Formula & Space group & Method & Colour CIELAB (L*) & Colour CIELAB (a*) & Colour CIELAB (b*) & Colour CIELAB (C*) \\
\hline
AlCaAs & Cmcm, No. 63 & r²SCAN & 68 & -1 & -5 & 5 \\
InPd$_3$Ba$_4$ & Pmm2, No. 25 & r²SCAN & 71 & 2 & 1 & 3 \\